Simulation summary

Q: What does RPBE on rescaled r²SCAN geometries give for the Al_Cu–Mn_Cu defect pair in Cu in Fm-3m, No. 225 (108-site supercell, 2.65 Å apart, on lattice sites 2.53 Å apart, sharing 4 host neighbours) (remark: the same calculation in r2SCAN missed its lab check on indium's pairs in Cu and Ag)?
A: The binding energy of the complex (positive if association is favoured) is -0.043 eV.